First-principles data

PBEsol on HSE06 geometries run on zinc-blende SiGe (space group F-43m), Cr on Si's site, an ordered alloy, charge 0, spin 1, about Td symmetry, nucleus: Si with 4 Ge at 2.40 Å, 7.86 Å from the atom with the most spin, mean of 12 alike (remark: may be spin-contaminated) finished: Voronoi spin population of the atom = -0.007 electrons
one-shot HSE06 on r2SCAN+rVV10 orbitals and geometries run on a free-standing (001) film of 8 cation layers cut from polar orthorhombic (Pca21) Hf0.5Zr0.5O2, polar axis c, Hf and Zr in alternate planes, with 2 H2O taken up on each face and 1 × (H⁺ taken off on the positive face and H⁺ added on the negative face) per 26 Å² cell (remark: not checked against measurements; rough, as the bare film leaves this phase) finished: H2O adsorption energy per cell relative to the bare film (negative = favorable) = -4.531 eV
r2SCAN ΔSCF on r2SCAN+rVV10 geometries run on hydroxylated (001) surface of anatase TiO2 with 4.7 terminal OH groups per nm², surface Ti atom (bonded to 4 O, and to 2 F of the adsorbate; 1.6 Å below the adsorbate-free surface's top heavy atom) beside reacted NF3 (split into NO (with O from the slab, with no bond to the surface) and 3 × F (on Ti)), coverage 0.78 per nm² (remark: its lab check passed, but had no case like this; the real surface's full reconstruction is left out; its calibration, in a metal, may not carry over; other products may be lower; less sure for a transition metal in a compound) finished: Ti 2p3/2 BE (vs. E_vac of the adsorbate-free surface, one-point calibration to experiment) = 463.65 eV
rev-vdW-DF2 with HSE06 band edges run on zircon (ZrSiO4), Si-site Re (Re_Si), with the pure elements as reservoirs (remark: not checked against measurements) finished: defect formation energy with E_F halfway between the VBM and CBM = 7.33 eV, thermodynamically stable charge state at E_F = E_VBM + E_g/2 = 1 e
r2SCAN on HSE06 geometries run on corundum (Al2O3), Si-Zr pair (Si_Al–Zr_Al), charge -1, spin 1/2, about C1 symmetry, nucleus: Al with 6 O at 1.71 to 2.15 Å, 3.38 Å from the atom with the most spin (remark: this charge is never the stable one) finished: e²qQ/h of ²⁷Al = -11.8 MHz, Voronoi spin population of the atom = 0.005 electrons
r2SCAN+rVV10 run on rhombohedral Bi2Te3 (space group R-3m), Bi-site Gd (Gd_Bi) finished: Gd–Te nearest-neighbour bond length for charge 0 = 3.12 Å, off-center displacement of Gd (charge state 0) = 0.14 Å
PBE0-D3(BJ)/SMD//B3LYP-D4 run on reaction of the OH⁻ anion with GeH2(SiH3)–SiH3 (model compound for SiGe) that cleaves the Ge–Si linkage in water, 4 further explicit waters, etchant at 1 mol/L, direct path with no adduct (remark: this method missed its lab check; the change with temperature is unreliable; ωB97M-V's barriers for Ge and SiGe are far above those from measured etch rates) finished: log10 of the reaction rate per bond in 1/s from the Eyring equation at 80 °C with 1 M etchant = -6.6
PBE0-D3(BJ)//ωB97X-D3(BJ) run on gas-phase reaction Sn(CH3)2F2 + HF → Sn(CH3)F3 + CH4 finished: ΔH_r(T = 298 K) = -56.5 kJ/mol